First-principles data

InGaZnO$_{4}$ in the amorphous phase, O atom (bonded to 1 Ga and 2 Zn; 1.81 Å from the defect) at interstitial H (charge +1; as a hydroxyl; nearest metals Zn at 2.3 Å, Zn at 2.6 Å, Zn at 2.6 Å, Zn at 2.7 Å and Ga at 2.8 Å); LAK on r2SCAN geometries (remark: such values missed their lab check; a learned potential made the glass; the sign means little, as η is near 1); C_Q (e²qQ/h) of ¹⁷O -4.93 MHz